First-principles data

Crystal & Symmetry & System & Theory & Result \\
\hline
HfTi$_5$C$_3$N$_3$ & P4mm & - & HSE & formation energy per atom -1.41 eV per atom \\
Sr$_3$Lu$_4$O$_9$ & R32 & - & GGA-PBEsol & Debye temperature Θ$_D$ from the average sound velocity 365.0 K \\
RbCsMgBrCl$_3$ & I4mm & +3% biaxial strain parallel to (001) & WC & lowest zone-center optical phonon frequency (negative if imaginary) 45.37 cm⁻¹ \\
Zn$_3$SSe$_2$ & Cmc2$_1$ & - & HISS & calculated minimum vertical band gap 3.338 eV \\